Calculated properties

r²SCAN gives LuNi2B2C in I4/mmm a magnetization M of 0.00 μB per atom. r²SCAN gives the (001) surface of CaTm5MgS8 in Cmc21 a specific surface energy of 0.67 J m-2. r2SCAN+rVV10 gives In4 N4 O1 Zn1 in R3m a crystallographic density Dx of 6.68 g/cc, a ΔE vs. competing phases of 40 meV/atom and an atomization energy per atom of 3.84 eV per atom. r2SCAN, quasi-harmonic to first order gives Ta3V3C in Fd-3m a mean linear thermal expansion coefficient at room temperature from r2SCAN of 4.7 10⁻⁶/K, a r2SCAN average linear TEC in the range 300–1000 K of 5.2 10⁻⁶/K, an average Grüneisen parameter at room temperature (r2SCAN) of 1.28 and a thermal pressure coefficient αK_T at room temperature calculated with r²SCAN of 3.29 MPa/K.